PBE run on orthorhombic MoTa2Si6 (Immm, No. 71) finished: volumetric mass density = 8.015 g/cc, nearest-neighbor distance averaged over all atoms = 2.656 Å, a = 3.262 Å, lattice parameter b = 8.100 Å, lattice constant c = 9.821 Å, average Ta-site bond length (10 nearest neighbors) = 2.694 Å
r²SCAN run on tetragonal GaZn2Hf (P4/mmm, No. 123) finished: compression modulus = 117 GPa
PBE run on trigonal ZnMg2O3 (P-3m1, No. 164), [1-100] axis strained uniaxially by +0.8% finished: volume per atom = 9.8 Å3/atom
r²SCAN run on tetragonal Al2YLaO6 (P4/mmm, No. 123) finished: computed direct gap Eg,dir = 4.092 eV
PW91 run on cubic MgO (Fm-3m, No. 225) finished: CBM effective mass = 0.33 m_0
HSE06 run on rhombohedral ordered ScIn0.5Ga0.5Se3 (R3, No. 146), (0001)-plane biaxial strain: +3%, cell clamped out of plane finished: computed direct gap Eg,dir = 1.399 eV
HSEsol run on NbVO5 (Cm), -1.6% biaxial strain in the (001) plane finished: computed band gap Eg = 3.16 eV
PBEsol run on trigonal Sn2Ge3Pb7 (P3m1, No. 156) finished: E_f = 0.27 eV/atom
revPBE run on orthorhombic Nb2Pd3Se8 (Pbam, No. 55) (remark: doubtful) finished: direction-averaged hole mass mh (harmonic mean) = 0.725 m_0
r²SCAN run on Al2MnO4 spinel (remark: doubtful) finished: direction-averaged hole mass mh (harmonic mean) = 2.379 m_0
RPBE run on trigonal Sn3Ti2S5Se5 (P3m1, No. 156) finished: computed band gap Eg = 0.15 eV
PET-MAD-S 1.6 (machine-learned potential) run on cubic SnLa3 (Pm-3m, No. 221) finished: arithmetic mean of the Voigt and Reuss shear moduli = 11.32 GPa, aggregate Young's modulus Y (VRH) = 31.29 GPa, elastic stiffness coefficient c11 = 52.34 GPa, elastic stiffness coefficient c12 = 40.30 GPa, elastic stiffness coefficient c44 = 17.25 GPa, polycrystalline Poisson's ratio ν (Hill average) = 0.382
PBE run on InAl2N3 (P3m1) finished: arithmetic mean of the Voigt and Reuss shear moduli = 85.16 GPa, aggregate Young's modulus Y (VRH) = 217.5 GPa, elastic stiffness coefficient c11 = 294.9 GPa, elastic stiffness coefficient c12 = 97.42 GPa, elastic stiffness coefficient c13 = 79.16 GPa
revPBE+D3(BJ) run on tetragonal InAu (P4/mmm, No. 123), [001] axis strained uniaxially by +1% finished: computed band gap Eg = 0.00 eV; vs experimental value: unstrained InAu (phase not stated): band gap = 0 eV (a metal, no gap)
r2SCAN+D3(BJ) run on hexagonal ordered Nb0.5Ta0.5MoS4 (P-6m2, No. 187), under an applied pressure of 2 GPa finished: a = 3.230 Å, lattice constant c = 23.86 Å, volumetric mass density = 5.563 g/cc, nearest-neighbor distance averaged over all atoms = 2.426 Å, shortest S–neighbor distance in the first coordination shell = 2.410 Å, maximum first-shell bond length around sulfur = 2.443 Å
LDA run on orthorhombic ordered Sn0.5Si0.5O2 (Cmmm, No. 65), (001) plane strained biaxially by +1% finished: volume per atom = 9.7 Å3/atom
AM05 run on BeCo2O3 (Imm2), -3% biaxial strain in the (001) plane finished: net magnetic moment μ = 0.00 μB/atom
PBE run on Mo3Cr3C4 (Amm2) finished: net magnetic moment μ = 0.00 μB/atom
PW91 run on monoclinic PtVSe2Te2 (P2/m, No. 10) finished: average DOS within approximately ±0.2 eV of the Fermi level = 0.580 states/eV per atom, spin polarisation near the Fermi level = 44.42 %, max. atomic spin moment ms = 1.463 μB
PBE run on fcc Ir (Fm-3m, No. 225) finished: compression modulus = 351 GPa; vs experimental value: bulk modulus = 358 GPa (fcc)
PBE run on rhombohedral Al4NiPt3 (R3, No. 146), [1-100] axis strained uniaxially by +2% (remark: doubtful) finished: average DOS within approximately ±0.2 eV of the Fermi level = 0.191 states/eV per atom
PBEsol run on zinc-blende InSb (F-43m, No. 216), uniaxial [001] strain of +2%, laterally clamped finished: computed band gap Eg = 0.00 eV; vs experimental value: unstrained InSb (cubic, F-43m): band gap = 0.18 eV (300 K)
PBEsol run on Ru3Al4 (Cm), on the lattice of Co3Al4 finished: nearest-neighbor distance averaged over all atoms = 2.424 Å, mean first-shell distance at the Ru site = 2.594 Å
SevenNet-0 (machine-learned potential) run on tetragonal VNiCa2O6 (P4/mmm, No. 123) finished: arithmetic mean of the Voigt and Reuss shear moduli = 66.16 GPa, aggregate Young's modulus Y (VRH) = 169.3 GPa, elastic stiffness coefficient c11 = 249.9 GPa, elastic stiffness coefficient c12 = 86.97 GPa, elastic stiffness coefficient c13 = 78.52 GPa, elastic stiffness coefficient c33 = 179.5 GPa
PBEsol run on cubic ordered Sn0.5Ge0.5 (F-43m, No. 216), (001)-plane biaxial strain: +3%, cell clamped out of plane finished: average DOS within approximately ±0.2 eV of the Fermi level = 0.073 states/eV per atom, energy relative to the unstrained structure = 16.86 meV/atom, mean in-plane stress σ∥ (positive = tensile) = 3.069 GPa
PBE0 run on monoclinic VBrCl (Cm, No. 8), under an applied pressure of 2 GPa finished: net magnetic moment μ = 0.00 μB/atom
PBEsol run on Mo2RhPt (P3m1) finished: volumetric mass density = 13.69 g/cc, nearest-neighbor distance averaged over all atoms = 2.713 Å, a = 2.750 Å, lattice constant c = 18.14 Å, average Mo-site bond length (12 nearest neighbors) = 2.772 Å
SCAN run on orthorhombic HgSnSeTe (Pmm2, No. 25), [001] axis strained uniaxially by -1% finished: average DOS within approximately ±0.2 eV of the Fermi level = 0.208 states/eV per atom, Fermi-surface average of vF = 7.254 10⁵ m/s
LDA run on cubic Fe (Fm-3m, No. 225) (remark: doubtful) finished: average DOS within approximately ±0.2 eV of the Fermi level = 1.578 states/eV per atom, Fermi-surface average of vF = 4.027 10⁵ m/s
PBE+U run on orthorhombic CrAuBa4O6 (Cmcm, No. 63) finished: max. atomic spin moment ms = 2.880 μB
PET-MAD-S 1.6 (machine-learned potential) run on Na2SO4-V, [100] axis strained uniaxially by +1% finished: energy relative to the unstrained structure = 0.278 meV/atom, uniaxial stress (+ tensile, − compressive) = 0.713 GPa
PBEsol+D3(BJ) run on Li3Ag2F5 (Immm), +1.6% biaxial strain in the (001) plane finished: CBM effective mass = 0.86 m_0